Simulation summary

1. O interstitial in amorphous Ga-Zn-O (Ga:Zn = 1:2), at a site where it rests at charge 0 as a peroxide ion, with O bonded to Ga at 1.90 Å, Zn at 2.08 Å, and O bonded to Zn at 1.92 Å, Zn at 1.98 Å: HSE06 hybrid DFT (remark: a learned potential made the glass; not checked against measurements, and a related check on crystals missed; a single hole may be bound too weakly; one site in one model; a lower form of another sort isn't counted) effective correlation energy U -1.12 eV
2. single N-for-O substitution in an amorphous oxide with cation composition In:Ga:Zn = 2:2:1, at an O site originally bonded to Ga at 1.83 Å, Ga at 1.87 Å, In at 2.19 Å: HISS (remark: a learned potential made the glass; not checked against measurements, and a related check on crystals missed; a single hole may be bound too weakly; one site in one model) effective correlation energy U 0.57 eV
3. O interstitial in amorphous In-Zn-O (In:Zn = 2:1), at a site where it rests at charge 0 as a peroxide ion, with O bonded to Zn at 1.96 Å, In at 2.20 Å, In at 2.56 Å, and O bonded to Zn at 2.03 Å, In at 2.23 Å: HSE06 (relaxed in HSE06) (remark: a learned potential made the glass; not checked against measurements, and a related check on crystals missed; one site in one model; the glass itself moved as HSE06 relaxed it) effective correlation energy U -0.40 eV
4. H interstitial at SiO2/4H-SiC interfaces on the two polar faces, 4.1 Å into the amorphous SiO2 from interface 2, the C face, (000-1), of 4H-SiC against SiO2, bonded to 1 O at charge +1, bonded to 1 Si at charge -1: TASK (remark: one site in one model; the same calculation in HSE06 missed its lab check) effective correlation energy U (charge 0) -0.67 eV
5. interstitial O in amorphous InGaZnO4 of low density (4.75 g/cm³), at a site where it rests at charge 0 as a peroxide ion, with O bonded to Ga at 1.84 Å, and O bonded to Zn at 1.90 Å, In at 2.18 Å: HSE06 (relaxed in HSE06) (remark: a learned potential made the glass; not checked against measurements, and a related check on crystals missed; one site in one model) effective correlation energy U -0.77 eV
6. single N-for-O substitution in an amorphous oxide with cation composition In:Ga:Zn = 4:2:3, at an O site originally bonded to Zn at 2.08 Å, In at 2.11 Å, In at 2.18 Å, In at 2.21 Å: HSE06 hybrid DFT (remark: a learned potential made the glass; not checked against measurements, and a related check on crystals missed; a single hole may be bound too weakly; one site in one model) effective correlation energy U 0.16 eV
7. an O vacancy near the interface of amorphous SiO2 on amorphous InGaZnO4 (model 2), 1.2 Å into the amorphous InGaZnO4 from interface 1, at a site bonded to 1 In + 2 Zn: r2SCAN meta-GGA (remark: one site in one model; the defect moves or rebonds away from this site; a nearby site is lower; not converged with the cell's size; a lower structure may be missing; the same calculation in HSE06 missed its lab check) effective correlation energy U (charge +1) -0.52 eV
8. oxygen vacancy near the interface of (0001)-oriented Al0.25Ga0.75N with Al2O3, 3.2 Å into the amorphous Al2O3 from interface 2, the N face, (000-1), of Al0.25Ga0.75N against Al2O3, at a site bonded to 3 Al: HSE06 hybrid DFT (remark: one site in one model; includes a wider rearrangement of the stack; not converged with the cell's size; a lower structure may be missing; this method missed its lab check) effective correlation energy U (charge +1) 0.61 eV
9. interstitial O in amorphous In-Ga oxide (In:Ga = 1:2), at a site where it rests at charge 0 as a peroxide ion, with O bonded to Ga at 1.90 Å, Ga at 1.97 Å, and O bonded to In at 2.15 Å, In at 2.26 Å: HSE06 hybrid DFT (remark: a learned potential made the glass; not checked against measurements, and a related check on crystals missed; a single hole may be bound too weakly; one site in one model) effective correlation energy U -0.71 eV
10. molecular O2 at an interstitial site in a-In-Zn-O (In:Zn atomic ratio 1:1), at a site beside a void where it rests at charge 0 as a triplet O2 molecule, with O bonded to no metal, and O bonded to no metal: HSE06 hybrid DFT (remark: a learned potential made the glass; not checked against measurements, and a related check on crystals missed; one site in one model) effective correlation energy U 2.12 eV
11. V_O defect in the interface region of a-HfO2 on a-In3GaZn2O8, 0.7 Å into the amorphous In3GaZn2O8 from interface 2, at a site bonded to 1 Hf + 3 In: r2SCAN meta-GGA (remark: one site in one model; not converged with the cell's size; a lower structure may be missing; the same calculation in HSE06 missed its lab check) effective correlation energy U (charge +1) -0.76 eV
12. N on O's site in amorphous In-Ga-Zn oxide (In:Ga:Zn = 2:1:2), at an O site originally bonded to Ga at 1.94 Å, Zn at 1.98 Å, Zn at 1.99 Å, In at 2.22 Å: DD-PBE0 (remark: a learned potential made the glass; not checked against measurements, and a related check on crystals missed; a single hole may be bound too weakly; one site in one model; includes a lasting rearrangement of the glass) effective correlation energy U -0.41 eV